{"compound": "bare Co(0001) surface", "system": "ordered monolayer of the amine C8H19N (R-NH2 → RNH2*, R = octyl), packing density 3.81 molecules/nm², 1 per supercell", "method": "rev-vdW-DF2", "number of tail bonds in the gauche conformation [per cell]": 0, "mean molecule–substrate bond count [per molecule]": 1, "adsorbate–surface N–Co bond length [angstrom]": 2.12}
{"compound": "bare Au(111)", "system": "ordered monolayer of the thiol C11H24S (R-SH → RS* + ½ H2, R = undecyl), 5.49 molecules per nm², 2 per cell", "method": "rev-vdW-DF2", "remark": "without the metal adatoms that real thiolates bind; without the herringbone reconstruction", "number of tail bonds in the gauche conformation [per cell]": 0, "mean molecule–substrate bond count [per molecule]": 2, "average S–Au bond length (molecule–surface) [angstrom]": 2.52}
{"compound": "bare Cu(100) surface", "system": "ordered monolayer of the phosphonic acid C12H27O3P (R-PO(OH)2 → RPO3* + H2, R = dodecyl), packing density 3.94 molecules/nm², 1 per supercell", "method": "rev-vdW-DF2", "number of tail bonds in the gauche conformation [per cell]": 0, "mean molecule–substrate bond count [per molecule]": 4, "average O–Cu bond length (molecule–surface) [angstrom]": 1.96}
{"compound": "bare monoclinic HfO2(-111) substrate", "system": "ordered monolayer of the phosphonic acid C4H11O3P (R-PO(OH)2 → RPO3H* + H*, R = butyl, H* on a surface anion), packing density 2.29 molecules/nm², 1 per supercell", "method": "rev-vdW-DF2", "remark": "protons moved, so the layer isn't quite the equation's product", "number of tail bonds in the gauche conformation [per cell]": 0, "mean molecule–substrate bond count [per molecule]": 3, "average O–Hf bond length (molecule–surface) [angstrom]": 2.14}
{"compound": "bare Cu2O(111) surface", "system": "ordered monolayer of the sulfonic acid C4H10O3S (R-SO3H → RSO3* + H*, R = butyl, H* on a surface anion), packing density 4.84 molecules/nm², 3 per supercell", "method": "rev-vdW-DF2", "remark": "a non-stoichiometric surface may be more stable; not every molecule is bonded to the surface; protons moved, so the layer isn't quite the equation's product; includes a rearrangement of the surface", "number of tail bonds in the gauche conformation [per cell]": 0, "mean molecule–substrate bond count [per molecule]": 0.67, "average O–Cu bond length (molecule–surface) [angstrom]": 1.90}
{"compound": "bare monoclinic WO3(001) substrate", "system": "ordered monolayer of the amine C18H39N (R-NH2 → RNH2*, R = octadecyl), packing density 3.69 molecules/nm², 2 per supercell", "method": "rev-vdW-DF2", "number of tail bonds in the gauche conformation [per cell]": 0, "mean molecule–substrate bond count [per molecule]": 1, "average N–W bond length (molecule–surface) [angstrom]": 2.35}
{"compound": "bare Ru(0001) surface", "system": "ordered monolayer of the sulfonic acid C12H26O3S (R-SO3H → RSO3* + ½ H2, R = dodecyl), packing density 3.97 molecules/nm², 1 per supercell", "method": "rev-vdW-DF2", "number of tail bonds in the gauche conformation [per cell]": 0, "mean molecule–substrate bond count [per molecule]": 3, "average O–Ru bond length (molecule–surface) [angstrom]": 2.22}
{"compound": "anatase-type TiO2 with a clean exposed (101) plane", "system": "ordered monolayer of the alcohol C18H38O (R-OH → RO* + H*, R = octadecyl, H* on a surface anion), packing density 2.58 molecules/nm², 1 per supercell", "method": "rev-vdW-DF2", "remark": "protons moved, so the layer isn't quite the equation's product", "number of tail bonds in the gauche conformation [per cell]": 0, "mean molecule–substrate bond count [per molecule]": 1, "adsorbate–surface O–Ti bond length [angstrom]": 2.24}